Simulation summary

interstitial H in non-crystalline In-Sc oxide of metal ratio In:Sc = 5:1 (per-site values, averaged) was studied in DFT-HSE06 (remark: a learned potential made the glass; not checked against measurements; some of its traps are shallow in r2SCAN, and may ionise in a larger cell), where its energy as a hydroxyl beside two trapped electrons less that as a hydride (charge -1) equals -0.40 eV. Within DD-PBE0, interstitial H in non-crystalline In-Sb oxide of metal ratio In:Sb = 5:1 (per-site values, averaged) (remark: a learned potential made the glass; not checked against measurements; some of its traps are shallow in r2SCAN, and may ionise in a larger cell) is found to have an energy as a hydroxyl beside two trapped electrons less that as a hydride (charge -1) of -1.14 eV. interstitial H in amorphous In-Mg-Zn oxide (In:Mg:Zn = 3:1:2) (mean over sites) was studied in DD-PBE0 (remark: a learned potential made the glass; not checked against measurements; some of its traps are shallow in r2SCAN, and may ionise in a larger cell), where its energy as a hydroxyl beside two trapped electrons less that as a hydride (charge -1) equals -0.51 eV. Within HISS, interstitial H in non-crystalline In-Mg oxide of metal ratio In:Mg = 5:1 (per-site values, averaged) (remark: a learned potential made the glass; not checked against measurements; some of its traps are shallow in r2SCAN, and may ionise in a larger cell) is found to have an energy as a hydroxyl beside two trapped electrons less that as a hydride (charge -1) of -0.24 eV.